Simulation summary

PET-MAD-S 1.6 (machine-learned potential) predicts that monoclinic ordered In₀.₆Ga₀.₄P₀.₆Sb₀.₃As₀.₁ (Pm, monoclinic) has a shear modulus (Hill average) of 29.99 GPa, a Young's modulus (Hill average) of 76.92 GPa, a highest zone-centre vibration of the computed cell of 349.9 cm⁻¹ and an energy of mixing from In3Ga2P3As2 and In3Ga2P3Sb2 in the Cm structure of -1.316 meV/atom.
PET-OMAD-S (machine-learned potential) gives defect stannite HgIn₂Te₄ a shear modulus (Hill average) of 14.14 GPa, a Young's modulus (Hill average) of 36.25 GPa, an elastic constant C11 of 39.48 GPa, an elastic constant C12 of 24.65 GPa, an elastic constant C13 of 20.41 GPa and an elastic constant C33 of 39.05 GPa. When it is measured, the C11 is 43.1 GPa (defect stannite, single crystal, 77 K, ultrasonic), the C12 is 25.4 GPa (defect stannite, single crystal, 77 K or room temperature, ultrasonic pulse superposition), the C13 is 21.8 GPa (defect stannite, single crystal, ultrasonic pulse superposition) and the C33 is 44.7 GPa (defect stannite, single crystal, ultrasonic pulse superposition).